Simulation summary

Task: estimate the r²SCAN result for a dilute solid solution of ruthenium in CrB-type VB.
Answer: heat of solution of ruthenium on the vanadium sublattice 0.19 eV, enthalpy of solution of Ru substituting for V at the solubility limit 0.28 eV, volume change per Ru atom substituting for V 1.1 Å^3 and binding energy between a vacancy and substitutional ruthenium on the vanadium site 0.83 eV